[r²SCAN] tetragonal LaOCl in P4/nmm, tetragonal: vibrational free energy (50 K) = 41 meV/atom, vibrational free energy (100 K) = 38 meV/atom, vibrational free energy (200 K) = 22 meV/atom, vibrational free energy (298 K) = -3 meV/atom, vibrational free energy (600 K) = -122 meV/atom, vibrational free energy (1000 K) = -338 meV/atom
[r²SCAN] alpha-MnAs in P63/mmc: rms displacement at 298 K (Mn, c) = 0.078 Å, rms displacement at 298 K (Mn, perpendicular to c) = 0.093 Å, rms displacement at 298 K (As, c) = 0.093 Å, rms displacement at 298 K (As, perpendicular to c) = 0.080 Å